According to r²SCAN+SOC, the (10-10) surface of Sr2CaAg3 (space group P-3m1) (13.9 Å film) has a mean density of states in a window of roughly ±0.2 eV centred on E_F of 0.780 states/eV per atom.
According to r²SCAN+rVV10, orthorhombic Au2PdHf (space group Pmmn, orthorhombic) has a ΔH_f of -0.66 eV atom⁻¹.
According to HSE06, tetragonal Cu8Rh (space group I4/mmm, tetragonal) has a ΔH_f of 0.00 eV atom⁻¹.
At the r²SCAN+D3(BJ)-ATM level, a neutral Sb vacancy (site 5 of 5) in BiSb5Se2Te7 (space group P3m1) (45-atom cell, from the pure elements) (remark: doubtful: it includes the strain energy of another functional's geometry) shows a formation enthalpy of 1.50 eV.
At the TASK level, a neutral Na antisite on the K site (Na_K) (next to 4 As, 4 K and 3 Na) in trigonal Na2K3RbAs2 (space group P3m1, trigonal) (32-atom cell) shows a theoretical maximum gap around the Fermi energy of 1.803 eV and a theoretical energy gap between occupied and unoccupied states of 1.803 eV.
According to optB88-vdW, trigonal Nb3Ti3Ge2Si (space group P31m, trigonal) has a mean density of states in a window of roughly ±0.4 eV centred on E_F of 0.802 states/eV per atom.
At the HSE06 level, a tetragonal InAgAuPd(100) slab (space group I-4m2, tetragonal) (4.2 Å film) shows a mean density of states in a window of roughly ±0.2 eV centred on E_F of 0.284 states/eV per atom.
According to PBEsol, monoclinic AuAgK2SeS (space group Cm, monoclinic) has a Hill-averaged shear modulus G_H of 17.76 GPa, a Young's modulus E in the Hill approximation of 45.83 GPa, an ω_max(Γ) of the simulation cell of 266.1 1/cm, a mixing energy relative to K2AgAuS2 and K2AgAuSe2 in the P-6m2 structure of 1.308 meV/atom, a Poisson's ratio (Hill) of 0.290 and a polycrystalline longitudinal elastic wave velocity v_l of 3.350 km/s.